Q: What does transition-state theory on r2SCAN+rVV10 give for the reaction SiH2I2 → SiH2I* + I* at a full inhibitor layer of aniline (bound by aniline → C6H6N* + ½ H2; 2.0 per nm²) on bare W(110) (1.48 nm² cell, gas at 10 Pa) (remark: not checked against measurements; an upper limit; with estimated vibrations)?
A: The log10 of the reaction probability at 400 °C is 0.0.

Task: estimate the transition-state theory on ωB97M-V//r2SCAN+rVV10 result for the reaction [C4H9O3P]H* + Hf(OtBu)4 → [C4H9O3P]Hf(OtBu)3* + tBuOH (Hf(OtBu)4 = tetrakis(tert-butoxo)hafnium) at a full inhibitor layer of butylphosphonic acid (bound by BuPO3H2 + OH* → PC4H10O3* + H2O; 3.4 per nm²), less one molecule per cell, on a-SiO₂ with an OH site density of 4.1 sites/nm² (1.45 nm² cell, gas at 10 Pa) (remark: not checked against measurements; an upper limit; one patch of a glass that a learned potential made; the slab has a lower form; with estimated vibrations).
Answer: log10 of the reaction probability at 250 °C 0.0

Task: estimate the transition-state theory with Eckart tunneling on ωB97M-V//ωB97X-D3(BJ) result for the vapor-phase conversion of PtCl₂(CO) into Pt(SiH₂Cl)Cl₃(CO) via SiH₂Cl₂ oxidative addition (remark: this method missed its lab check on rates; part of the path wasn't followed, so the barrier may be higher; overstated, as the saddle lies below the reactants; may be far slower at low pressure).
Answer: log₁₀ reaction probability per collision (100 °C, high-pressure limit) -2.7, log₁₀ reaction probability per collision (200 °C, high-pressure limit) -3.4, log₁₀ reaction probability per collision (300 °C, high-pressure limit) -3.9 and log₁₀ reaction probability per collision (400 °C, high-pressure limit) -4.2

Task: estimate the transition-state theory on r2SCAN+rVV10 result for the reaction C2H3O2* + H2O → AcOH + OH* at a full inhibitor layer of acetic acid (bound by AcOH + OH* → C2H3O2* + H2O; 3.4 per nm²) on amorphous WO3 with 4.1 OH per nm² (a model of tungsten's native oxide) (1.46 nm² cell, gas at 10 Pa) (remark: this method missed its lab check on layers' densities and losses; a higher saddle may lie on the way; one patch of a glass that a learned potential made).
Answer: log10 of the reaction probability at 250 °C -13.0

Q: What does transition-state theory with Eckart tunneling on ωB97M-V//ωB97X-D3(BJ) give for the gas-phase reaction Ru(EtCp)(dmpd) + Si(OH)4 → Ru(OSi(OH)3)(EtCp) + Hdmpd (second reactant: a molecular model of a silanol, in a model with no Si-H; surface modeled: silica; Hdmpd: 2,4-dimethyl-1,3-pentadiene, dmpd: 2,4-dimethylpentadienyl) (remark: not checked against measurements; part of the path wasn't followed, so the barrier may be higher)?
A: The log₁₀ reaction probability per collision (100 °C, high-pressure limit) is -17.6, the log₁₀ reaction probability per collision (200 °C, high-pressure limit) is -14.6, the log₁₀ reaction probability per collision (300 °C, high-pressure limit) is -13.2 and the log₁₀ reaction probability per collision (400 °C, high-pressure limit) is -12.3.

Task: estimate the transition-state theory with Eckart tunneling on ωB97M-V//ωB97X-D3(BJ) result for the gas-phase reaction HfCp2Cl2 + B(OH)(OSiH3)2 → Hf(OB(OSiH3)2)Cp2Cl + HCl (second reactant: a molecular model of boron's hydroxyl; surface modeled: silica) (remark: not checked against measurements).
Answer: log₁₀ reaction probability per collision (100 °C, high-pressure limit) -10.4, log₁₀ reaction probability per collision (200 °C, high-pressure limit) -9.8, log₁₀ reaction probability per collision (300 °C, high-pressure limit) -9.4 and log₁₀ reaction probability per collision (400 °C, high-pressure limit) -9.1

Q: What does transition-state theory with Eckart tunneling on ωB97M-V//ωB97X-D3(BJ) give for the gas-phase reaction SiCl3(CH2CH2CH3) + SiH(NH2)3 → SiHCl2(CH2CH2CH3) + SiCl(NH2)3 (second reactant: a molecular model of a hydride on nitride; surface modeled: silicon nitride) (remark: not checked against measurements)?
A: The log₁₀ reaction probability per collision (100 °C, high-pressure limit) is -24.3, the log₁₀ reaction probability per collision (200 °C, high-pressure limit) is -20.6, the log₁₀ reaction probability per collision (300 °C, high-pressure limit) is -18.2 and the log₁₀ reaction probability per collision (400 °C, high-pressure limit) is -16.4.

Task: estimate the transition-state theory on optB88-vdW//r2SCAN+rVV10 result for the reaction [C4H9O3P]H* + Mo(NtBu)2(NMe2)2 → [C4H9O3P]Mo(NtBu)2(NMe2)* + HNMe2 (Mo(NtBu)2(NMe2)2 = bis(tert-butylimido)bis(dimethylamido)molybdenum) at a full inhibitor layer of butylphosphonic acid (bound by BuPO3H2 + OH* → PC4H10O3* + H2O; 5.4 per nm²), less one molecule per cell, on a-Al₂O₃ with an OH site density of 7.2 sites/nm² (1.11 nm² cell, gas at 10 Pa) (remark: not checked against measurements; an upper limit; one patch of a glass that a learned potential made; the reference layer relaxed to a lower form; the slab has a lower form; with estimated vibrations).
Answer: log10 of the reaction probability at 250 °C 0.0